Calculated properties

1. amorphous In-Ga-Zn-O (In:Ga:Zn = 1:1:4), O atom (bonded to 4 Zn; 2.72 Å from the defect) at interstitial H (charge -1; as a hydroxyl; nearest metals Zn at 2.5 Å, Zn at 2.5 Å, In at 2.7 Å, Zn at 2.7 Å and Zn at 2.8 Å): HSE06 on r²SCAN geometries (remark: such values missed their lab check; a learned potential made the glass; metals trap two of the electrons, and in HSE06 such forms are almost never as stable as charge +1; includes a lasting rearrangement of the glass) ¹⁷O quadrupolar coupling constant C_Q -2.13 MHz
2. amorphous In-Ga-Zn-O (In:Ga:Zn = 3:1:2), O atom (bonded to 1 In, 1 Ga and 2 Zn; 2.47 Å from the defect) at interstitial H (charge -1; as H on metal; nearest metals In at 1.9 Å, In at 2.0 Å, Zn at 2.3 Å, Zn at 2.8 Å and In at 3.2 Å): LAK on r²SCAN geometries (remark: such values missed their lab check; a learned potential made the glass; usually not the lowest form at this charge) ¹⁷O quadrupolar coupling constant C_Q 2.13 MHz
3. amorphous Ga-Zn oxide (Ga:Zn = 1:2), O atom (bonded to 4 Zn; 2.70 Å from the defect) at an O vacancy holding one H (charge +1; as H on metal; the missing O was bonded to 1 Ga and 3 Zn; nearest metals Zn at 1.7 Å, Zn at 2.3 Å, Zn at 2.5 Å, Zn at 2.6 Å and Ga at 3.3 Å): LAK on r²SCAN geometries (remark: such values missed their lab check; a learned potential made the glass; includes a lasting rearrangement of the glass) ¹⁷O quadrupolar coupling constant C_Q 3.45 MHz
4. amorphous In-Ga-Zn-O (In:Ga:Zn = 2:1:1), O atom (bonded to 1 In, 1 Ga and 2 Zn; 2.96 Å from the defect) at an O vacancy holding one H (charge -1; as H on metal; the missing O was bonded to 3 In and 1 Zn; nearest metals In at 1.8 Å, In at 2.1 Å, Zn at 2.2 Å, In at 2.3 Å and Ga at 3.2 Å): LAK on r²SCAN geometries (remark: such values missed their lab check; a learned potential made the glass; it may ionize in a larger cell; metals trap two of the electrons, and in HSE06 such forms are almost never as stable as charge +1) ¹⁷O quadrupolar coupling constant C_Q -2.68 MHz
5. amorphous In-Ga-Zn-O (In:Ga:Zn = 3:2:1), O atom (of a hydroxyl; neighbours Ga at 1.93 Å (which has 4 O), In at 2.33 Å (6 O), In at 2.60 Å (6 O); H at 0.973 Å; 0.97 Å from the defect) at interstitial H (charge +1; as a hydroxyl; nearest metals Ga at 2.4 Å, Zn at 2.7 Å, In at 2.7 Å, Ga at 2.8 Å and In at 3.2 Å): r2SCAN meta-GGA (remark: such values missed their lab check; a learned potential made the glass) ¹⁷O quadrupolar coupling constant C_Q -5.93 MHz, quadrupolar asymmetry 0.77
6. amorphous In-Ga-Zn-O (In:Ga:Zn = 1:3:2), O atom (bonded to 2 Ga and 2 Zn; 3.40 Å from the defect) at an O vacancy holding two H (charge +2; as one H on metal and a hydroxyl; the missing O was bonded to 2 Ga and 2 Zn; nearest metals Zn at 1.5 Å, Ga at 1.9 Å, Zn at 2.2 Å, Ga at 2.3 Å and Ga at 3.3 Å): LAK on r²SCAN geometries (remark: such values missed their lab check; a learned potential made the glass) ¹⁷O quadrupolar coupling constant C_Q 2.17 MHz
7. amorphous ternary oxide containing indium and zinc in a mole ratio of 5 to 1, O atom (bonded to 4 In at 2.18 to 2.45 Å), defect-free, melt-quenched sample 5: r2SCAN meta-GGA (remark: such values missed their lab check; a learned potential made the glass; the sign means little, as η is near 1) ¹⁷O quadrupolar coupling constant C_Q -2.74 MHz, quadrupolar asymmetry 0.98
8. amorphous In-Ga-Zn-O (In:Ga:Zn = 4:1:1), O atom (bonded to 4 In; 3.36 Å from the defect) at an O vacancy with one H 2.6 Å away (charge -1; as H on metal; the missing O was bonded to 3 In and 1 Zn; the metals nearest to the vacant site are Ga at 1.7 Å, In at 1.7 Å, In at 2.5 Å, In at 2.9 Å and Zn at 3.2 Å): r2SCAN meta-GGA (remark: such values missed their lab check; a learned potential made the glass; metals trap two of the electrons, and in HSE06 such forms are almost never as stable as charge +1) ¹⁷O quadrupolar coupling constant C_Q -2.12 MHz, quadrupolar asymmetry 0.28
9. amorphous ternary oxide containing indium and gallium in a mole ratio of 2 to 1, O atom (bonded to 3 In and 1 Ga; 3.90 Å from the defect) at interstitial H (charge -1; as a hydroxyl; nearest metals In at 2.4 Å, In at 2.5 Å, In at 2.5 Å, In at 2.6 Å and Ga at 3.0 Å): r2SCAN meta-GGA (remark: such values missed their lab check; a learned potential made the glass; metals trap two of the electrons, and in HSE06 such forms are almost never as stable as charge +1; includes a lasting rearrangement of the glass) ¹⁷O quadrupolar coupling constant C_Q -1.81 MHz, quadrupolar asymmetry 0.87
10. amorphous ternary oxide containing indium and zinc in a mole ratio of 2 to 1, O atom (bonded to 3 In; 2.76 Å from the defect) at interstitial H (charge -1; as H on metal; nearest metals Zn at 1.7 Å, In at 2.1 Å, In at 3.0 Å, Zn at 3.3 Å and In at 3.9 Å): HSE06 on r²SCAN geometries (remark: such values missed their lab check; a learned potential made the glass; usually not the lowest form at this charge) ¹⁷O quadrupolar coupling constant C_Q 5.40 MHz
11. amorphous ternary oxide containing indium and gallium in a mole ratio of 1 to 2, O atom (bonded to 1 In and 2 Ga at 1.82 to 2.14 Å), defect-free, melt-quenched sample 7: r2SCAN meta-GGA (remark: such values missed their lab check; a learned potential made the glass) ¹⁷O quadrupolar coupling constant C_Q 4.29 MHz, quadrupolar asymmetry 0.36
12. amorphous In-Ga oxide (In:Ga = 1:5), O atom (bonded to 1 In and 2 Ga; 3.36 Å from the defect) at an O vacancy with two H 4.2 and 7.2 Å away (charge +2; as one H on metal and a hydroxyl; the missing O was bonded to 3 Ga; the metals nearest to the vacant site are Ga at 1.9 Å, Ga at 2.2 Å, Ga at 2.3 Å, Ga at 3.0 Å and Ga at 3.0 Å): LAK on r²SCAN geometries (remark: such values missed their lab check; a learned potential made the glass) ¹⁷O quadrupolar coupling constant C_Q 4.78 MHz
13. amorphous In-Ga-Zn-O (In:Ga:Zn = 5:1:3), O atom (bonded to 2 In and 2 Zn; 3.18 Å from the defect) at an O vacancy (charge +2; the missing O was bonded to 2 In and 2 Zn; nearest metals Zn at 2.4 Å, In at 2.6 Å, Zn at 2.6 Å, In at 2.7 Å and In at 3.3 Å): LAK on r²SCAN geometries (remark: such values missed their lab check; a learned potential made the glass; includes a lasting rearrangement of the glass) ¹⁷O quadrupolar coupling constant C_Q -2.15 MHz
14. amorphous In-Ga-Zn-O (In:Ga:Zn = 2:3:1), O atom (bonded to 2 In and 2 Ga; 2.65 Å from the defect) at an O vacancy holding one H (charge +1; as H on metal; the missing O was bonded to 2 In and 2 Ga; nearest metals Ga at 1.9 Å, Ga at 2.4 Å, In at 2.4 Å, In at 2.8 Å and In at 3.4 Å): HSE06 on r²SCAN geometries (remark: such values missed their lab check; a learned potential made the glass) ¹⁷O quadrupolar coupling constant C_Q -3.17 MHz
15. amorphous In-Ga-Zn oxide (In:Ga:Zn = 2:1:3), O atom (bonded to 1 In and 3 Zn; 2.91 Å from the defect) at interstitial H (charge -1; as H on metal; nearest metals Zn at 1.7 Å, Zn at 1.7 Å, Zn at 2.6 Å, Zn at 2.7 Å and Zn at 3.0 Å): r2SCAN meta-GGA (remark: such values missed their lab check; a learned potential made the glass; usually not the lowest form at this charge; includes a lasting rearrangement of the glass) ¹⁷O quadrupolar coupling constant C_Q -3.58 MHz, quadrupolar asymmetry 0.86
16. amorphous In-Ga-Zn-O (In:Ga:Zn = 1:4:1), O atom (neighbours Ga at 1.93 Å (which has 3 O), Ga at 1.93 Å (4 O), Zn at 1.96 Å (4 O), In at 2.53 Å (6 O); 2.78 Å from the defect) at an O vacancy holding one H (charge +1; as H on metal; the missing O was bonded to 1 In, 2 Ga and 1 Zn; nearest metals Ga at 1.8 Å, In at 2.3 Å, Ga at 2.8 Å, Zn at 2.9 Å and Zn at 3.2 Å): r2SCAN meta-GGA (remark: such values missed their lab check; a learned potential made the glass; the sign means little, as η is near 1) ¹⁷O quadrupolar coupling constant C_Q 2.78 MHz, quadrupolar asymmetry 0.98
17. amorphous In-Ga-Zn-O (In:Ga:Zn = 5:1:6), O atom (bonded to 2 In and 2 Zn; 3.22 Å from the defect) at an O vacancy with one H 2.1 Å away (charge -1; as H on metal; the missing O was bonded to 2 In and 2 Zn; the metals nearest to the vacant site are In at 1.4 Å, Zn at 2.2 Å, Zn at 2.6 Å, Zn at 2.7 Å and In at 2.7 Å): r2SCAN meta-GGA (remark: such values missed their lab check; a learned potential made the glass; the structure isn't a minimum in HSE06; it may ionize in a larger cell; metals trap two of the electrons, and in HSE06 such forms are almost never as stable as charge +1) ¹⁷O quadrupolar coupling constant C_Q 2.61 MHz, quadrupolar asymmetry 0.62
18. amorphous ternary oxide containing gallium and zinc in a mole ratio of 1 to 5, O atom (bonded to 1 Ga and 3 Zn; 2.99 Å from the defect) at an O vacancy (charge +2; the missing O was bonded to 1 Ga and 3 Zn; nearest metals Zn at 2.2 Å, Zn at 2.4 Å, Zn at 2.8 Å, Ga at 2.9 Å and Ga at 3.1 Å): HSE06 on r²SCAN geometries (remark: such values missed their lab check; a learned potential made the glass; includes a lasting rearrangement of the glass) ¹⁷O quadrupolar coupling constant C_Q 4.08 MHz
19. a-InGaZnO₄ (cooling rate 3 K/ps), O atom (bonded to 2 In and 2 Zn; 2.64 Å from the defect) at an O vacancy holding one H (charge +1; as H on metal; the missing O was bonded to 2 In and 2 Zn; nearest metals Zn at 1.9 Å, In at 2.0 Å, Zn at 2.3 Å, In at 2.4 Å and Ga at 3.4 Å): r2SCAN meta-GGA (remark: such values missed their lab check; a learned potential made the glass; the sign means little, as η is near 1) ¹⁷O quadrupolar coupling constant C_Q 1.81 MHz, quadrupolar asymmetry 0.93
20. amorphous In-Ga-Zn-O (In:Ga:Zn = 3:1:1), O atom (bonded to 3 In and 1 Ga at 1.84 to 2.49 Å), defect-free, melt-quenched sample 5: r2SCAN meta-GGA (remark: such values missed their lab check; a learned potential made the glass; the sign means little, as η is near 1) ¹⁷O quadrupolar coupling constant C_Q 3.59 MHz, quadrupolar asymmetry 0.96
21. amorphous ternary oxide containing indium and gallium in a mole ratio of 1 to 1, O atom (bonded to 2 In and 1 Ga; 3.33 Å from the defect) at an O vacancy (charge +2; the missing O was bonded to 1 In and 2 Ga; nearest metals Ga at 1.7 Å, Ga at 1.8 Å, In at 2.1 Å, Ga at 2.9 Å and Ga at 3.2 Å): HSE06 on r²SCAN geometries (remark: such values missed their lab check; a learned potential made the glass; includes a lasting rearrangement of the glass) ¹⁷O quadrupolar coupling constant C_Q 4.91 MHz
22. amorphous ternary oxide containing gallium and zinc in a mole ratio of 2 to 1, O atom (bonded to 2 Ga and 1 Zn at 1.80 to 2.17 Å), defect-free, melt-quenched sample 5: HSE06 on r²SCAN geometries (remark: such values missed their lab check; a learned potential made the glass) ¹⁷O quadrupolar coupling constant C_Q 4.13 MHz
23. amorphous ternary oxide containing indium and zinc in a mole ratio of 1 to 3, O atom (bonded to 4 Zn; 2.54 Å from the defect) at an O vacancy with one H 3.7 Å away (charge -1; as H on metal; the missing O was bonded to 4 Zn; the metals nearest to the vacant site are Zn at 1.3 Å, Zn at 1.7 Å, Zn at 1.7 Å, Zn at 2.8 Å and In at 3.3 Å): LAK on r²SCAN geometries (remark: such values missed their lab check; a learned potential made the glass; it may ionize in a larger cell; metals trap two of the electrons, and in HSE06 such forms are almost never as stable as charge +1; includes a lasting rearrangement of the glass) ¹⁷O quadrupolar coupling constant C_Q -1.57 MHz
24. amorphous Ga-Zn oxide (Ga:Zn = 1:1), O atom (bonded to 2 Ga and 1 Zn; 3.95 Å from the defect) at interstitial H (charge -1; as a hydroxyl; nearest metals Zn at 2.4 Å, Ga at 2.5 Å, Ga at 2.6 Å, Zn at 2.7 Å and Ga at 3.0 Å): LAK on r²SCAN geometries (remark: such values missed their lab check; a learned potential made the glass; metals trap two of the electrons; includes a lasting rearrangement of the glass) ¹⁷O quadrupolar coupling constant C_Q -5.32 MHz